First-principles data

The ligand transfer F* + GeCl4 → Cl* + GeFCl3, which hands Cl to a top Zn atom (originally bonded to 4 F and 1 O) on fluorinated w-ZnO(10-10) (11.9 F/nm²) (1.34 nm² surface cell) was studied in r²SCAN+rVV10 (remark: the surface is metastable, as it has a lower form), where its Cl-Zn distance of the newly formed bond in the product equals 2.29 Å.